First-principles data

Q: What does DFT (PBEsol) give for Ti3VO8 in C2/m, monoclinic (+3% [010] uniaxial strain, lateral dimensions fixed)?
A: The average distance from each atom to its closest neighbor is 1.944 Å, the shortest center-to-vertex distance in the Ti coordination polyhedron is 1.953 Å and the longest center-to-vertex distance in the Ti coordination polyhedron is 1.985 Å.

Q: What does DFT (PBEsol) give for ZrYAg6 in R-3m, rhombohedral (in the ErYAg6 lattice)?
A: The average distance from each atom to its closest neighbor is 2.871 Å and the average nearest-neighbor distance at the 8-coordinate Zr site is 2.905 Å.

Q: What does DFT (PBEsol) give for AuAgMg2 in Pmm2, orthorhombic (in the AuAgCd2 lattice)?
A: The average distance from each atom to its closest neighbor is 2.850 Å and the average nearest-neighbor distance at the 12-coordinate Mg site is 2.991 Å.

Q: What does DFT (PBEsol) give for CdGeAs2 (cadmium germanium diarsenide) in I-42d, tetragonal (in the CdSiAs2 lattice)?
A: The average distance from each atom to its closest neighbor is 2.452 Å and the average nearest-neighbor distance at the 4-coordinate Ge site is 2.408 Å.

Q: What does DFT (PBE) give for LaBi2O4Cl in P4/mmm, tetragonal (in the YBi2O4Cl lattice)?
A: The average distance from each atom to its closest neighbor is 2.409 Å and the average nearest-neighbor distance at the 8-coordinate La site is 2.475 Å.

Q: What does DFT-LDA give for ZrTiPb2 in Pmma (+3% uniaxial strain along [100], other dimensions held)?
A: The average distance from each atom to its closest neighbor is 2.959 Å, the shortest center-to-vertex distance in the Ti coordination polyhedron is 2.959 Å and the longest center-to-vertex distance in the Ti coordination polyhedron is 3.353 Å.

Task: estimate the DFT (PBEsol) result for 14H-carborundum in P3m1, trigonal ((0001)-plane biaxial strain: +1.6%, cell clamped out of plane).
Answer: average distance from each atom to its closest neighbor 1.901 Å, shortest center-to-vertex distance in the Si coordination polyhedron 1.899 Å and longest center-to-vertex distance in the Si coordination polyhedron 1.914 Å

Q: What does DFT (r2SCAN) give for Sn2GeSi5 in Pm, monoclinic ((100)-plane biaxial strain: +4.5%, cell clamped out of plane)?
A: The average distance from each atom to its closest neighbor is 2.491 Å, the shortest center-to-vertex distance in the Si coordination polyhedron is 2.410 Å and the longest center-to-vertex distance in the Si coordination polyhedron is 2.661 Å.

Q: What does DFT (PBE) give for WRh in P4/mmm, tetragonal?
A: The average distance from each atom to its closest neighbor is 2.755 Å, the lattice parameter a is 2.755 Å, the lattice parameter c is 3.935 Å and the average nearest-neighbor distance at the 12-coordinate Rh site is 2.764 Å.

Task: estimate the DFT (PBEsol) result for NbCoAl2 in P4/mmm, tetragonal (under +2.25% shear between [110] and [001]).
Answer: average distance from each atom to its closest neighbor 2.688 Å, shortest center-to-vertex distance in the Al coordination polyhedron 2.688 Å and longest center-to-vertex distance in the Al coordination polyhedron 2.731 Å

Task: estimate the PBE+D3(BJ) result for YAgSeTe in R3m, rhombohedral (in the LaAgSeTe lattice).
Answer: average distance from each atom to its closest neighbor 2.882 Å and average nearest-neighbor distance at the 6-coordinate Y site 3.050 Å

Task: estimate the DFT (PBEsol) result for a 2D sheet of RuCrCl6.
Answer: average distance from each atom to its closest neighbor 2.327 Å, vertical height h between the lowest and highest atoms 2.657 Å, lattice parameter a 5.909 Å and average nearest-neighbor distance at the 6-coordinate Ru site 2.336 Å

Q: What does DFT (PBEsol) give for a 2D sheet of ZrSe2 (zirconium(IV) selenide)?
A: The average distance from each atom to its closest neighbor is 2.676 Å, the vertical height h between the lowest and highest atoms is 3.162 Å, the lattice parameter a is 3.740 Å and the average nearest-neighbor distance at the 6-coordinate Zr site is 2.676 Å.

Q: What does DFT (PBEsol) give for Cu3Ge (tricopper germanide) in Pmmn, orthorhombic (in the Cu3Sn lattice)?
A: The average distance from each atom to its closest neighbor is 2.642 Å and the average nearest-neighbor distance at the 12-coordinate Ge site is 2.699 Å.

Q: What does DFT (PBE) give for BaTiO3 (barium metatitanate) in Amm2, orthorhombic ((010)-plane biaxial strain: -4.5%, cell clamped out of plane)?
A: The average distance from each atom to its closest neighbor is 2.050 Å, the shortest center-to-vertex distance in the Ba coordination polyhedron is 2.693 Å and the longest center-to-vertex distance in the Ba coordination polyhedron is 2.906 Å.

Task: estimate the DFT (PBE) result for ScPb2BiO6 in Amm2, orthorhombic (in the ScPb2TaO6 lattice).
Answer: average distance from each atom to its closest neighbor 2.123 Å and average nearest-neighbor distance at the 4-coordinate Bi site 2.053 Å

Q: What does DFT (r2SCAN) give for Ni8GeSi7 in Cm, monoclinic ((001)-plane biaxial strain: +1.6%, cell clamped out of plane)?
A: The average distance from each atom to its closest neighbor is 2.288 Å, the shortest center-to-vertex distance in the Ge coordination polyhedron is 2.337 Å and the longest center-to-vertex distance in the Ge coordination polyhedron is 2.731 Å.

Q: What does DFT (r2SCAN) give for Sn5Ge11 in Pm, monoclinic ((001)-plane biaxial strain: +1.6%, cell clamped out of plane)?
A: The average distance from each atom to its closest neighbor is 2.541 Å, the shortest center-to-vertex distance in the Ge coordination polyhedron is 2.461 Å and the longest center-to-vertex distance in the Ge coordination polyhedron is 2.682 Å.

Task: estimate the DFT (PBEsol) result for Ag3NiAl4 in R3, rhombohedral (in the Pt3NiAl4 lattice).
Answer: average distance from each atom to its closest neighbor 2.492 Å and average nearest-neighbor distance at the 13-coordinate Ag site 2.767 Å

Q: What does DFT (PBEsol) give for WMo in Cmmm, orthorhombic ((100)-plane biaxial strain: +2%, cell clamped out of plane)?
A: The average distance from each atom to its closest neighbor is 2.757 Å, the shortest center-to-vertex distance in the W coordination polyhedron is 2.757 Å and the longest center-to-vertex distance in the W coordination polyhedron is 2.762 Å.

Task: estimate the DFT (PBEsol) result for orthorhombic zinc silicon nitride (-3% [010] uniaxial strain, lateral dimensions fixed).
Answer: average distance from each atom to its closest neighbor 1.796 Å, shortest center-to-vertex distance in the N coordination polyhedron 1.727 Å and longest center-to-vertex distance in the N coordination polyhedron 1.743 Å

Q: What does DFT (PBEsol) give for RbLi2CuO2 in I4mm, tetragonal (in the KLi2CuO2 lattice)?
A: The average distance from each atom to its closest neighbor is 2.023 Å and the average nearest-neighbor distance at the 13-coordinate Rb site is 2.861 Å.

Task: estimate the DFT (PBEsol) result for a 2D sheet of GeSe (germanium(II) selenide) (biaxial in-plane strain ε = +3.2%).
Answer: average distance from each atom to its closest neighbor 2.496 Å, vertical height h between the lowest and highest atoms 2.571 Å, shortest center-to-vertex distance in the Se coordination polyhedron 2.496 Å and longest center-to-vertex distance in the Se coordination polyhedron 2.683 Å

Q: What does DFT (PBEsol) give for Al2CoCu in P4/mmm (on the lattice of Ti2CoCu)?
A: The average distance from each atom to its closest neighbor is 2.552 Å and the average nearest-neighbor distance at the 14-coordinate Al site is 2.759 Å.

Q: What does DFT (PBE) give for Cd4AlVO8 in P2/m, monoclinic (in the Zn4AlVO8 lattice)?
A: The average distance from each atom to its closest neighbor is 1.887 Å and the avg. 1NN shell distance (Cd site) is 2.156 Å.

Q: What does DFT (PBEsol) give for CoBi2FeO6 in C2/m, monoclinic (in the TiBi2FeO6 lattice)?
A: The average distance from each atom to its closest neighbor is 1.986 Å and the average nearest-neighbor distance at the 6-coordinate Co site is 1.930 Å.

Q: What does rVV10 give for WMoSTe3 in P3m1 (+2.4% uniaxial strain along [1-100], other dimensions held)?
A: The average distance from each atom to its closest neighbor is 2.671 Å, the shortest center-to-vertex distance in the Te coordination polyhedron is 2.753 Å and the longest center-to-vertex distance in the Te coordination polyhedron is 2.787 Å.

Task: estimate the PBE+D3(BJ) result for W4S7Se in Pm, monoclinic (+1% [010] uniaxial strain, lateral dimensions fixed).
Answer: average distance from each atom to its closest neighbor 2.417 Å, shortest center-to-vertex distance in the Se coordination polyhedron 2.528 Å and longest center-to-vertex distance in the Se coordination polyhedron 2.532 Å

Q: What does DFT (r2SCAN) give for BiAlO3 in P63/mmc (on the lattice of LuAlO3)?
A: The average distance from each atom to its closest neighbor is 1.880 Å and the average nearest-neighbor distance at the 6-coordinate Bi site is 2.253 Å.

Task: estimate the DFT (r2SCAN) result for LaScB2S6 in R-3, rhombohedral (in the LuScB2S6 lattice).
Answer: average distance from each atom to its closest neighbor 1.965 Å and average nearest-neighbor distance at the 6-coordinate La site 2.825 Å

Task: estimate the DFT (PBEsol) result for YAu in Pm-3m (on the lattice of YCu).
Answer: average distance from each atom to its closest neighbor 2.965 Å and average nearest-neighbor distance at the 8-coordinate Au site 2.965 Å

Q: What does DFT (r2SCAN) give for layered perovskite strontium pyroniobate in Cmc2_1, orthorhombic ((100)-plane biaxial strain: -1.5%, cell clamped out of plane)?
A: The average distance from each atom to its closest neighbor is 2.006 Å, the shortest center-to-vertex distance in the Nb coordination polyhedron is 1.812 Å and the longest center-to-vertex distance in the Nb coordination polyhedron is 2.288 Å.